{"compound": "clean Si(100)-p(2×2) (buckled dimers) + 10.2 Cl/nm²", "system": "one impact of a neutral 15 eV Ar atom, incident along the normal, aimed at a point 0.1 Å from the middle of the widest gap between the top atoms, on a line that passes 0.29 Å from Cl 1.1 Å below the top and 0.60 Å from Si 3.0 Å below the top, slab at 0 K, depths below the host's highest atom, negative above it", "method": "r2SCAN molecular dynamics", "remark": "one trajectory, not a mean", "projectile–nearest-atom separation at 1.3 fs [Å]": 3.68, "projectile–nearest-atom separation at 8.9 fs [Å]": 3.03, "projectile–nearest-atom separation at 16.7 fs [Å]": 2.40, "projectile–nearest-atom separation at 25.2 fs [Å]": 1.86, "projectile–nearest-atom separation at 29.7 fs [Å]": 1.79, "projectile–nearest-atom separation at 53.5 fs [Å]": 3.14}